Simulation summary

1. chalcopyrite ZnSiP2, -1% uniaxial strain along [110]: PBEsol calculated E_g 1.21 eV [measured: unstrained ZnSiP2 (chalcopyrite, I-42d): band gap 2.07 eV (298 K, pseudodirect, possibly indirect)]
2. CsAsO3 in #59: r2SCAN ε_∞ (isotropic average) 2.772, orientationally averaged refractive index in the long-wavelength limit 1.665
3. Ag2LiAsSe4 in #82: PET-OMAD-S (machine-learned potential) cell volume per atom 24.4 Å³ per atom
4. HfIr2Cu in #123: PBEsol lowest zone-center optical phonon frequency (negative if imaginary) 116.9 cm^-1